Computed values

| Formula | Space group | Case | Method | Remark | Result |
|---|---|---|---|---|---|
| orthorhombic MgNi5P2(010) surface | #71 | 9.6 Å thick | r²SCAN | - | mean nearest-neighbour distance 2.230 Å; geometric slab thickness excluding atomic radii 8.465 Å; shortest interatomic contact 2.093 Å |
| Ti2GaC MAX phase(10-10) surface | #194 | 7.9 Å thick | r²SCAN | - | mean nearest-neighbour distance 2.231 Å; geometric slab thickness excluding atomic radii 6.790 Å; shortest interatomic contact 2.036 Å |
| tetragonal Nb2Sn(001) surface | #139 | 13.6 Å thick | r²SCAN | - | mean nearest-neighbour distance 2.849 Å; geometric slab thickness excluding atomic radii 11.67 Å; shortest interatomic contact 2.790 Å |
| monoclinic AuSn3Sb(010) surface | #14 | 6.7 Å thick | r²SCAN | - | mean nearest-neighbour distance 2.819 Å; geometric slab thickness excluding atomic radii 5.735 Å; shortest interatomic contact 2.727 Å |
| FePt2 | - | (10-10) film, about 13 Å thick, with Cr for the outermost Fe | PBEsol | - | mean nearest-neighbour distance 2.592 Å; vertical distance between the top and bottom atoms 10.92 Å; substituent–host nearest-neighbor distance in the film 2.541 Å |
| Sn4Ge4Se5Te3 | Pm | sheet, 1 layer | r²SCAN+rVV10 | - | mean nearest-neighbour distance 2.678 Å; vertical distance between the top and bottom atoms 9.131 Å; cell parameter a 4.148 Å; b 8.831 Å |
| hexagonal CoNiCu2(11-20) surface | #187 | 4.9 Å thick | r²SCAN | - | mean nearest-neighbour distance 2.389 Å; geometric slab thickness excluding atomic radii 3.605 Å; shortest interatomic contact 2.351 Å |
| monoclinic SrCuTaS4(010) surface | #11 | 8.3 Å thick | r²SCAN | - | mean nearest-neighbour distance 2.387 Å; geometric slab thickness excluding atomic radii 7.876 Å; shortest interatomic contact 2.281 Å |
| HfZr2S6 | P-31m | sheet, 3 layers | HSE06+D3 | - | mean nearest-neighbour distance 2.539 Å; vertical distance between the top and bottom atoms 14.99 Å; average layer-to-layer distance 6.057 Å |
| FePt2Ni | - | (100)-cut slab, roughly 9 Å in thickness, outermost Fe sites occupied by Ru | PBEsol | - | mean nearest-neighbour distance 2.592 Å; vertical distance between the top and bottom atoms 7.447 Å; substituent–host nearest-neighbor distance in the film 2.615 Å |
| tetragonal Cr5Al(101) surface | #123 | 10.9 Å thick | r²SCAN | doubtful | mean nearest-neighbour distance 2.561 Å; geometric slab thickness excluding atomic radii 10.63 Å; shortest interatomic contact 2.506 Å |
| tetragonal AgCuAl3(110) surface | #107 | 4.0 Å thick | r²SCAN | - | mean nearest-neighbour distance 2.599 Å; geometric slab thickness excluding atomic radii 2.063 Å; shortest interatomic contact 2.484 Å |
| monoclinic Pt2NiCuAl6(010) surface | #8 | 6.2 Å thick | r²SCAN | - | mean nearest-neighbour distance 2.458 Å; geometric slab thickness excluding atomic radii 4.298 Å; shortest interatomic contact 2.354 Å |
| Cd2SnS2Se | P3m1 | (11-20) surface, 4.0 Å film | r²SCAN | - | mean nearest-neighbour distance 2.518 Å; geometric slab thickness excluding atomic radii 2.853 Å; shortest interatomic contact 2.422 Å |
| SrAgBi | R-3m | (11-20) surface, 5.0 Å film | PBEsol | - | mean nearest-neighbour distance 2.973 Å; geometric slab thickness excluding atomic radii 2.892 Å; shortest interatomic contact 2.926 Å |
| trigonal MgZn3Te4(11-20) surface | #156 | 8.7 Å thick | HSE06 | - | mean nearest-neighbour distance 2.627 Å; geometric slab thickness excluding atomic radii 7.314 Å; shortest interatomic contact 2.581 Å |
| hexagonal Zr4ZnGaC2(11-20) surface | #187 | 8.2 Å thick | r²SCAN | - | mean nearest-neighbour distance 2.282 Å; geometric slab thickness excluding atomic radii 6.563 Å; shortest interatomic contact 2.153 Å |
| cubic MgYNiCu(110) surface | #216 | 9.2 Å thick | r²SCAN | - | mean nearest-neighbour distance 2.621 Å; geometric slab thickness excluding atomic radii 7.691 Å; shortest interatomic contact 2.607 Å |
| WNi3Zn2 | P4/mmm | (110) surface, 3.8 Å film | r²SCAN | - | mean nearest-neighbour distance 2.448 Å; geometric slab thickness excluding atomic radii 2.283 Å; shortest interatomic contact 2.417 Å |
| hexagonal KInO2(11-20) surface | #194 | 6.6 Å thick | HSE06 | - | mean nearest-neighbour distance 2.203 Å; geometric slab thickness excluding atomic radii 6.245 Å; shortest interatomic contact 2.017 Å |
| Ir2Co3 | I4/mmm | (110) surface, 7.5 Å film | PBEsol | - | mean nearest-neighbour distance 2.401 Å; geometric slab thickness excluding atomic radii 5.559 Å; shortest interatomic contact 2.327 Å |
| MnFe6Ge6 | P6/mmm | (10-11) surface, 7.5 Å film | PBEsol | - | mean nearest-neighbour distance 2.404 Å; geometric slab thickness excluding atomic radii 6.352 Å; shortest interatomic contact 2.265 Å |
| tetragonal TiVW(100) surface | #129 | 6.2 Å thick | r²SCAN | - | mean nearest-neighbour distance 2.568 Å; geometric slab thickness excluding atomic radii 4.533 Å; shortest interatomic contact 2.431 Å |
| tetragonal MgNi2Ga(110) surface | #123 | 6.2 Å thick | r²SCAN | - | mean nearest-neighbour distance 2.454 Å; geometric slab thickness excluding atomic radii 4.546 Å; shortest interatomic contact 2.319 Å |
| GaAl2As3 | P63mc | (10-10) surface, 3.5 Å film | HSE06 | - | mean nearest-neighbour distance 2.398 Å; geometric slab thickness excluding atomic radii 1.810 Å; shortest interatomic contact 2.395 Å |
| Ti2V2C3 | C2/m | (010) surface, 6.0 Å film | PBEsol | - | mean nearest-neighbour distance 1.979 Å; geometric slab thickness excluding atomic radii 4.575 Å; shortest interatomic contact 1.911 Å |
| orthorhombic inverse perovskite Sr3SiO(100) surface | - | 10.6 Å thick | HSE06 | - | mean nearest-neighbour distance 2.631 Å; geometric slab thickness excluding atomic radii 9.687 Å; shortest interatomic contact 2.432 Å |
| orthorhombic TaRh6Pt5(010) surface | #65 | 5.8 Å thick | r²SCAN | - | mean nearest-neighbour distance 2.668 Å; geometric slab thickness excluding atomic radii 3.700 Å; shortest interatomic contact 2.659 Å |
| C40 titanium disilicide(0001) surface | #180 | 8.7 Å thick | r²SCAN | - | mean nearest-neighbour distance 2.553 Å; geometric slab thickness excluding atomic radii 6.621 Å; shortest interatomic contact 2.538 Å |
| tetragonal NpOI | #129 | 2D slab, layer number N = 1 | rVV10 | - | mean nearest-neighbour distance 2.703 Å; vertical distance between the top and bottom atoms 6.097 Å; cell parameter a 4.053 Å |
| orthorhombic LaAu3Al3(010) surface | #59 | 10.6 Å thick | r²SCAN | - | mean nearest-neighbour distance 2.631 Å; geometric slab thickness excluding atomic radii 10.03 Å; shortest interatomic contact 2.515 Å |
| monoclinic Ca3Pd2As4(001) surface | #12 | 16.1 Å thick | r²SCAN | - | mean nearest-neighbour distance 2.630 Å; geometric slab thickness excluding atomic radii 14.23 Å; shortest interatomic contact 2.383 Å |